| formula | system | method | remark | result |
|---|---|---|---|---|
| uncovered (111) face of In2O3 in its bixbyite form | Cl atom (in Cl4Ta; bonded to Ta, and to In of the surface; Cl-Ta 2.55 Å, Cl-surface In 2.51 Å) of reacted TaCl5 (split into Cl4Ta (on In and O) and Cl (on In)), coverage 0.56 per nm² | HSE06 ΔSCF on r2SCAN+rVV10 geometries | not checked against measurements; other products may be lower | Cl 2p3/2 chemical shift referenced to gas-phase TaCl5, mean of 5 Cl bonded to Ta -1.90 eV |
| HfO2(-111) (monoclinic, hydroxylated, 2.3 terminal OH nm⁻² + 2.3 bridging OH nm⁻²) | Cl atom (bonded to Hf; accepting an H bond from O) of intact adsorbed HfCp2Cl2, coverage 0.76 per nm² | r2SCAN ΔSCF on r2SCAN+rVV10 geometries | not checked against measurements | core-level Cl 2p3/2 binding-energy shift (relative to Cl bonded to Hf in gaseous HfCp2Cl2) -0.92 eV; initial-state part of the Cl 2p3/2 shift (relative to Cl bonded to Hf in gaseous HfCp2Cl2) -0.01 eV; final-state (screening) part of the Cl 2p3/2 shift (relative to Cl bonded to Hf in gaseous HfCp2Cl2) -0.91 eV |
| bare W(110) | Cl atom (bonded to 3 W of the surface) of reacted SiCl2 (split into ClSi (on W) and Cl (on W)), coverage 0.88 per nm² | PBEsol ΔSCF on r2SCAN+rVV10 geometries | not checked against measurements; other products may be lower | ΔBE(Cl 2p3/2) vs. Cl bonded to Si in SiCl2(g) (adsorbate-free surface work function Φ added) -1.57 eV |